{"compound": "(3 1 1)-oriented Lu2PdO4 surface", "space_group": "No. 64", "method": "r2SCAN", "remark": "may be polar", "γ_surf [J m⁻²]": 1.61}
{"compound": "(01-11)-oriented Ti9C2O4 surface", "space_group": "No. 165", "method": "r2SCAN", "γ_surf [J m⁻²]": 2.17}
{"compound": "(0001)-oriented KPrSe2 surface", "space_group": "No. 166", "method": "r2SCAN+rVV10", "γ_surf [J m⁻²]": 0.57}
{"compound": "Ti2V2Ru", "space_group": "I4/mmm", "system": "(105) surface", "method": "r2SCAN", "γ_surf [J m⁻²]": 2.37}
{"compound": "La2GdO3", "space_group": "P-3m1", "system": "(0001) surface", "method": "r2SCAN", "γ_surf [J m⁻²]": 0.98}
{"compound": "(1 1 0)-oriented Zn2SnO4 surface", "space_group": "No. 91", "method": "r2SCAN+rVV10", "γ_surf [J m⁻²]": 1.42}
{"compound": "(1 3 2)-oriented Mg2HgS3 surface", "space_group": "No. 43", "method": "LDA", "γ_surf [J m⁻²]": 0.59}
{"compound": "Cu8Mg4Ge4NTe15", "space_group": "Cm", "system": "(30-1) surface", "method": "r2SCAN", "γ_surf [J m⁻²]": 0.39}